PBEsol ΔSCF on r²SCAN+rVV10 geometries predicts that a surface Zn atom (bonded to 3 O, and to Cl of the adsorbate; 1.7 Å below the adsorbate-free surface's top heavy atom) beside intact adsorbed SiMe3Cl on bare a-InGaZnO₄ surface (coverage = 0.86/nm2) (remark: its lab check passed, but had no case like this; one small patch, and a learned potential made the glass; its calibration, in a metal, may not carry over; at best metastable, as a reacted form is lower) has a core-level Zn 2p3/2 binding energy (from the vacuum level of the adsorbate-free surface, calibrated to one measured line) of 1027.49 eV.
r²SCAN ΔSCF on r²SCAN+rVV10 geometries predicts that a surface Zn atom (bonded to 4 O; 1.4 Å below the surface's top heavy atom; one of 6 alike) of hydroxylated wurtzite ZnO(0001), with 5.6 bridging OH per nm² (remark: the slab has an unscreened polarization field; its calibration, in a metal, may not carry over) has a core-level Zn 2p3/2 binding energy (from the vacuum level, calibrated to one measured line) of 1024.38 eV.